r²SCAN run on AlGaSb2O8 in Cm finished: ΔH_mix relative to GaSbO4 (C2/m) and AlSbO4 (C2/m) = 4.190 meV atom⁻¹